Computed values

| Crystal | Symmetry | System | Theory | Remark | Result |
|---|---|---|---|---|---|
| ZnSc2SnN4 | Pm | - | DFT-PBEsol | doubtful | hole conductivity effective mass (directional harmonic mean) 1.619 m_0 |
| triclinic C<sub>4</sub>H<sub>10</sub>Se | P1, triclinic | - | r²SCAN+D3(BJ) | - | hole conductivity effective mass (directional harmonic mean) 3.572 m_0 |
| monoclinic ScInSe<sub>3</sub> | P2<sub>1</sub>/m, monoclinic | - | DFT-PBEsol | - | hole conductivity effective mass (directional harmonic mean) 0.388 m_0; VRH shear modulus G 13.75 GPa; VRH-averaged elastic modulus E 36.77 GPa; isotropic Poisson ratio (VRH) 0.337; longitudinal sound speed in the polycrystalline material 3.221 km s⁻¹ |
| monoclinic Sr<sub>2</sub>HfPtO<sub>6</sub> | C2/m, monoclinic | P = 20 GPa | DFT-PBEsol | doubtful | hole conductivity effective mass (directional harmonic mean) 3.368 m_0 |
| orthorhombic Al<sub>5</sub>PAs<sub>3</sub>Sb | Imm2, orthorhombic | - | DFT-HSE06 | doubtful | hole conductivity effective mass (directional harmonic mean) 0.290 m_0 |
| zircon lutetium vanadate | - | - | DFT-PBEsol | doubtful | hole conductivity effective mass (directional harmonic mean) 6.748 m_0 |
| orthorhombic CH<sub>4</sub>N<sub>2</sub>Se | Pmc2<sub>1</sub>, orthorhombic | - | rVV10 | - | hole conductivity effective mass (directional harmonic mean) 1.037 m_0 |
| trigonal Na<sub>2</sub>Ta<sub>2</sub>Se<sub>3</sub>S | P3m1, trigonal | under biaxial strain of +2% in the (0001) plane, other dimensions fixed | MGGAC | - | hole conductivity effective mass (directional harmonic mean) 0.616 m_0 |
| trigonal NaK<sub>5</sub>P<sub>2</sub> | P3m1, trigonal | - | PBEsol+D3(BJ) | doubtful | hole conductivity effective mass (directional harmonic mean) 1.758 m_0 |
| Hg<sub>6</sub>TeS<sub>3</sub>Se<sub>2</sub> | - | isolated sheet, biaxially strained in plane by +2.4% | DFT (LDA) | - | hole conductivity effective mass (directional harmonic mean) 0.258 m_0 |
| trigonal Cd<sub>5</sub>ZnSSe<sub>5</sub> | P3m1, trigonal | - | DFT-PBEsol | - | hole conductivity effective mass (directional harmonic mean) 0.181 m_0 |
| monoclinic In<sub>5</sub>GaP<sub>3</sub>As<sub>3</sub> | Cm, monoclinic | - | DFT-r2SCAN | - | hole conductivity effective mass (directional harmonic mean) 0.109 m_0 |
| h-boron nitride | P6<sub>3</sub>/mmc, hexagonal | - | rev-vdW-DF2 | doubtful | hole conductivity effective mass (directional harmonic mean) 0.971 m_0 |
| cubic sodium metaniobate (NaNbO<sub>3</sub>) | Pm-3m, cubic | P = 8 GPa | DFT-HSE06 | doubtful | hole conductivity effective mass (directional harmonic mean) 1.453 m_0 |
| In5GaP6 | P3m1 | - | DFT-r2SCAN | - | hole conductivity effective mass (directional harmonic mean) 0.212 m_0 |
| trigonal InScB<sub>2</sub>N<sub>4</sub> | P3m1, trigonal | - | DFT-PBEsol | - | hole conductivity effective mass (directional harmonic mean) 0.647 m_0; optical transition energy (median) 5.959 eV |
| monoclinic GaAl<sub>7</sub>P<sub>2</sub>As<sub>6</sub> | Pm, monoclinic | +2% (100) biaxial strain | GLLB-SC | - | hole conductivity effective mass (directional harmonic mean) 0.308 m_0 |
| monoclinic C<sub>6</sub>Br<sub>6</sub> | P2<sub>1</sub>/c, monoclinic | - | BEEF-vdW | - | hole conductivity effective mass (directional harmonic mean) 2.422 m_0 |
| NbOBrI2 | C2/m | -1% biaxial strain in the (010) plane | r²SCAN+D3(BJ) | - | hole conductivity effective mass (directional harmonic mean) 1.095 m_0; strain energy E<sub>s</sub> 0.879 meV/atom; mean in-plane stress (negative in compression) -0.397 GPa |
| tetragonal Li<sub>2</sub>GeBr<sub>4</sub> | I4/mmm, tetragonal | - | DFT (LDA) | - | hole conductivity effective mass (directional harmonic mean) 0.142 m_0 |
| monoclinic CHN<sub>5</sub>O<sub>3</sub> | Cc, monoclinic | -1.6% axial strain in the [001] direction | rVV10 | doubtful | hole conductivity effective mass (directional harmonic mean) 4.231 m_0 |
| CsBe4As3 | P4/mmm | +1.5% uniaxial strain along [001] | mBEEF | - | hole conductivity effective mass (directional harmonic mean) 0.290 m_0; strain energy E<sub>s</sub> 0.885 meV/atom; uniaxial stress (tension positive) 1.045 GPa |
| monoclinic In<sub>2</sub>Ga<sub>3</sub>P<sub>4</sub>As | Cm, monoclinic | P = 4 GPa | DFT-r2SCAN | - | hole conductivity effective mass (directional harmonic mean) 0.224 m_0 |
| orthorhombic Ta<sub>2</sub>Se<sub>5</sub> | Pmmn, orthorhombic | under biaxial strain of -3% in the (001) plane, other dimensions fixed | r²SCAN+D3(BJ) | - | hole conductivity effective mass (directional harmonic mean) 0.567 m_0; strain energy E<sub>s</sub> 14.97 meV/atom; mean in-plane stress (negative in compression) -2.590 GPa |